monoclinic HfO2 (P21/c), Ba on Hf's site next to C on O's site, charge +1, spin 1/2, on the O site with 3 Hf at a mean 2.08 Å, about C1 symmetry, nucleus: Hf with 6 O at 2.07 to 2.22 Å and 1 C at 2.37 Å, 2.37 Å from the atom with the most spin by r2SCAN on HSE06 geometries (remark: this charge is never the stable one; the isotropic part lacks core polarization) -> isotropic ¹⁷⁷Hf hyperfine coupling a -21.7 MHz, axial ¹⁷⁷Hf hyperfine coupling b (A∥ = a + 2b) 1.71 MHz